{"formula": "bare W(110) slab", "case": "surface W atom (bonded to 10 W, and to O of the adsorbate; 0.1 Å above the adsorbate-free surface's top heavy atom) beside reacted CoCp(CO)2 (split into C6H5CoO (on W) and CO (on W)), at a coverage of 0.88/nm²", "xc": "r2SCAN+rVV10", "remark": "other products may be lower", "lower end of the W–W bond-length range [Å]": 2.70, "longest W-W bond distance [Å]": 3.20, "W(surface)-O(adsorbate) bond distance [Å]": 2.35}